DFT (r2SCAN) gives Ba2Cu3O5 in P-62m a ΔE_f of -1.57 eV/atom. DFT (r2SCAN) gives NiIn3 in P4/nmm (non-spin-polarized) a bulk modulus B_0 of 72 GPa. DFT (r2SCAN) gives LaCo2Ge2 in I4/mmm a density of 7.69 g cm⁻³, an E_coh of 4.76 eV/atom and a D(E_F) of 0.612 per eV per atom. DFT-PBEsol predicts that NaIn2AlF6 in Fm-3m has a net magnetic moment μ of 0.00 μB per atom. DFT (r2SCAN) gives Ni2VSn in I4/mmm a density of 8.75 g cm⁻³, a ΔE vs. competing phases of 79 meV per atom, an E_coh of 4.44 eV/atom and a D(E_F) of 0.61 per eV per atom. PBEsol+DMFT at 600 K with J = 0.4 eV, paramagnetic predicts that MnTcO3 in R-3 (j: 0.4, double counting: following, kelvin: 600) has a paramagnetic DMFT band gap of 1.1 eV, a largest long-lived local moment along one axis in paramagnetic DMFT of 4.7 μ_B and a maximum DMFT instantaneous local moment √⟨m_z²⟩ of 4.77 μ_B. r2SCAN+rVV10 gives RbSrAs in P4/nmm a calculated electronic band gap of 1.31 eV. DFT-PBE gives ScHfPt in Fddd a net magnetic moment μ of 0.00 μB per atom.